r2SCAN+rVV10 run on VFeNi6 (P4/mmm, No. 123) finished: volume = 10.7 Å3/atom
DFT (r2SCAN) run on Ba5Ga5Pb (P-6m2, No. 187) finished: volume = 31.4 Å3/atom